| Compound | System | Theory | Remark | log₁₀ k₊ (k₊ in s⁻¹) at 125 °C | log₁₀ k₊ (k₊ in s⁻¹) at 400 °C |
|---|---|---|---|---|---|
| Si dangling bond with three Si back-bonds near the SiO2/Si0.75Ge0.25(001) interface, the Si0.75Ge0.25 strained to Si | 0.8 Å into the Si0.75Ge0.25 from interface 2, total charge 0, reaction: Si-F → bare Si + F in a nearby bond | HISS + transition-state theory with a kT/h prefactor | one path at one site in one model; the bonds that change differ from those named; not checked against measurements | -22.5 | -7.8 |